First-principles data

formula  symmetry  case  method  remark  result
Ga2SSe2  I41md  -  HSE  -  calculated lowest direct band-gap energy E_dir 2.844 eV
SnHgS2  P-3m1  -  PET-OMAD-S (machine-learned potential)  -  bulk modulus B_0 26 GPa
dimanganese nitride (Mn2N)  P63/mmc  -  LAK  -  mean atomic volume 8.9 Å³/atom
La4AlGa3  Cm  -  GGA-PBEsol  -  wavenumber of the lowest-lying optical phonon at the Brillouin zone centre (negative if imaginary) 62.78 cm⁻¹
In3GaSb4  I-42m  -  PBE0-1/3  -  calculated lowest direct band-gap energy E_dir 1.434 eV
B2Al4AsSb5  P3m1  +4.5% shear strain between [0001] and [1-100]  r²SCAN  -  wavenumber of the lowest-lying optical phonon at the Brillouin zone centre (negative if imaginary) 34.24 cm⁻¹
FeCo3Mn4  Im-3m  -  PET-OMat-S (machine-learned potential)  -  bulk modulus B_0 153 GPa
MoPt2-type VNi2  -  +2% uniaxial strain along [001]  HSE  -  N(E) within ~0.2 eV of E_F 0.592 states/eV per atom; average Fermi velocity 5.034 10⁵ m/s; E(ε) − E(0) 3.219 meV atom⁻¹; uniaxial stress σ (positive in tension) 4.649 GPa
CrB-type molybdenum monoboride  -  -1.6% biaxial strain in the (001) plane  revTPSS  -  N(E) within ~0.2 eV of E_F 0.423 states/eV per atom; average Fermi velocity 6.107 10⁵ m/s
Mg2TaPt3  P4/mmm  -  r²SCAN  -  electrical resistivity at 300 K 10.2 μΩ·cm
Hf3ZrC  Pm-3m  -  r²SCAN  without LO-TO splitting  highest Γ-point phonon frequency 488 cm⁻¹
Ca4Ag3AuP4  Imm2  -  PET-MAD-S 1.6 (machine-learned potential)  -  bulk modulus B_0 65 GPa